Calculated properties

rev-vdW-DF2 run on clean Cu(111) single-crystal surface, ordered monolayer of the phosphonic acid C6H2F5O3P (R-PO(OH)2 → RPO3H* + ½ H2, R = pentafluorophenyl), coverage 3.64 molecules nm⁻², 2 per surface cell (remark: this kind of calculation missed its lab check; such changes were mostly too negative) finished: change in work function on coating = 0.09 eV